Computed values

When Sn7Si5 (tin silicide) (space group Cm) is calculated with r²SCAN+rVV10 (remark: doubtful: it includes the strain energy of another functional's geometry), the formation enthalpy is 0.14 eV atom⁻¹.
We ran r²SCAN on AuZnH2 (gold zinc hydride) (space group P4/mmm) and found that its calculated band gap Eg is 0.00 eV.
When HfVAlC (hafnium vanadium aluminum carbide) (space group P-3m1) (P-3m1 ordering, 25% unlike pairs) is calculated with LDA (VWN) (remark: doubtful: it includes the strain energy of another functional's geometry), the total energy with respect to the P-3m1 configuration with 0% unlike-atom pairs is 8.989 meV per atom.
When TiHf2NbC4 (titanium hafnium niobium carbide) (space group C2/m) (+1.6% biaxial strain parallel to (100)) is calculated with GGA-PBEsol, the D(E) averaged from about 0.2 eV below to about 0.2 eV above EF is 0.244 states/eV per atom, the elastic strain energy is 10.17 meV per atom and the average in-plane stress (tensile positive) is 8.753 GPa.